Within isotropic Eliashberg theory in PBEsol, Ti3NbCN3 [R3m] is found to have an isotropic Eliashberg Tc of 7.8 K.
Within r²SCAN, Al5Pt3Si [P3m1] is found to have a volume of 16.8 Å³ per atom.
BiCa2O6V [Cmcm] was studied in r²SCAN, where its net magnetic moment μ equals 0.00 μ_B/atom.
Within GW (G0W0 from r2SCAN), NaLi2TaS4 [I-42m] is found to have a calculated electronic band gap of 4.46 eV.